Simulation summary

Q: What does LAK on r²SCAN geometries give for a Zn atom (bonded to 4 O; to 5 O without the defect; 2.53 Å from the defect) at interstitial H (charge -1; as a hydroxyl; nearest metals In at 2.5 Å, Zn at 2.5 Å, In at 2.8 Å, Ga at 2.9 Å and In at 3.0 Å) in low-density a-InGaZnO4 (ρ = 4.75 g/cm³) (remark: such values missed their lab check; a learned potential made the glass; metals trap two of the electrons, and in HSE06 such forms are almost never as stable as charge +1)?
A: The quadrupole coupling C_Q of ⁶⁷Zn is -21.3 MHz.